First-principles data

WReS4 in #187, P = 6 GPa / r²SCAN+rVV10 / density of states within about 0.2 eV of the Fermi level: 0.542 states/eV per atom
zinc-blende GaBi in F-43m / PBEsol+SOC / density of states within about 0.2 eV of the Fermi level: 0.138 states/eV per atom
CaNi2P2 in I4/mmm, +3.6% uniaxial strain along [001] / WC / density of states within about 0.2 eV of the Fermi level: 0.471 states/eV per atom
Fe2Ni5 in #12, biaxial ε∥ = +3%, (001) plane / revPBE / density of states within about 0.2 eV of the Fermi level: 1.072 states/eV per atom / spin polarisation near the Fermi level: -68.93 % / largest spin moment on one atom: 2.750 μB
tungsten monophosphide in #187 / GGA-PBEsol / density of states within about 0.2 eV of the Fermi level: 0.398 states/eV per atom / mean Fermi velocity: 6.609 10⁵ m/s
SnReTe4 in P-6m2 / rev-vdW-DF2 / density of states within about 0.2 eV of the Fermi level: 0.718 states/eV per atom
Al4SbN3 in Cm, on the lattice of Al4AsN3 / WC / density of states within about 0.2 eV of the Fermi level: 0.150 states/eV per atom
TiVGe2 in Pmm2 / GGA-PBE / density of states within about 0.2 eV of the Fermi level: 0.670 states/eV per atom / mean Fermi velocity: 3.906 10⁵ m/s / shear modulus (Hill average): 59.40 GPa / Young's modulus (Hill average): 155.4 GPa / Poisson's ratio (Hill average): 0.308 / longitudinal speed of sound in a polycrystal: 5.704 km/s
Ti2GaB in #194 / r²SCAN / density of states within about 0.2 eV of the Fermi level: 0.571 states/eV per atom
Sn2CGe in #160 / LDA / density of states within about 0.2 eV of the Fermi level: 0.168 states/eV per atom / mean Fermi velocity: 4.474 10⁵ m/s
Fe4RhCo3 in #123, biaxial ε∥ = -1.2%, (001) plane / GGA-PBEsol / density of states within about 0.2 eV of the Fermi level: 0.810 states/eV per atom / spin polarisation near the Fermi level: -61.05 % / largest spin moment on one atom: 2.809 μB / energy relative to the unstrained cell: 2.223 meV/atom / mean in-plane stress, positive in tension: -2.586 GPa
Mo6AlSn in #200 / SCAN / density of states within about 0.2 eV of the Fermi level: 0.537 states/eV per atom
AgGaSi in #216 / PW91 / density of states within about 0.2 eV of the Fermi level: 0.299 states/eV per atom / mean Fermi velocity: 9.235 10⁵ m/s
Hf2TiMoN4 in #99, P = 6 GPa / LAK / density of states within about 0.2 eV of the Fermi level: 0.453 states/eV per atom
SrPb2Si2 in #164 / GGA-PBEsol / density of states within about 0.2 eV of the Fermi level: 0.258 states/eV per atom / Drude plasma energy (mean over directions): 3.369 eV / Drude plasma energy (in the basal plane): 3.940 eV / resistivity times mean free path, ρλ (mean over directions): 31.31 10⁻¹⁶ Ω m² / resistivity times mean free path, ρλ (in the basal plane): 23.87 10⁻¹⁶ Ω m²
Hf2ZrSe4Te2 in P3m1, +1% biaxial strain in the (0001) plane / r²SCAN+D3(BJ) / density of states within about 0.2 eV of the Fermi level: 0.177 states/eV per atom / energy relative to the unstrained cell: 1.667 meV/atom / mean in-plane stress, positive in tension: 1.047 GPa
yttrium nickel borocarbide in #139, uniaxially strained by -3% along [001] / r²SCAN / density of states within about 0.2 eV of the Fermi level: 0.401 states/eV per atom
RuNbO4 in Cmmm / LDA / density of states within about 0.2 eV of the Fermi level: 0.699 states/eV per atom / largest spin moment on one atom: 0.003 μB
Mg7Sn in #187 / GGA-PBE / density of states within about 0.2 eV of the Fermi level: 0.458 states/eV per atom
CoAgAl2 in P4/mmm, -3.6% biaxial strain in the (001) plane / GGA-PBE / density of states within about 0.2 eV of the Fermi level: 0.391 states/eV per atom / mean Fermi velocity: 5.820 10⁵ m/s / spin polarisation near the Fermi level: 31.99 % / largest spin moment on one atom: 0.373 μB
NbMoCo6 in #187 / r²SCAN / density of states within about 0.2 eV of the Fermi level: 0.509 states/eV per atom / spin polarisation near the Fermi level: -18.33 % / largest spin moment on one atom: 0.776 μB
NiAgIn in P3m1, +1% uniaxial strain along [1-100] / GGA-PBE / density of states within about 0.2 eV of the Fermi level: 0.486 states/eV per atom
B27 titanium monosilicide, uniaxially strained by +3% along [100] / GGA-PBEsol / density of states within about 0.2 eV of the Fermi level: 0.324 states/eV per atom / energy relative to the unstrained cell: 6.649 meV/atom / uniaxial stress, positive in tension: 4.915 GPa
Mg3Pd3As4 in P-43m, +1.6% uniaxial strain along [111] / r²SCAN / density of states within about 0.2 eV of the Fermi level: 0.521 states/eV per atom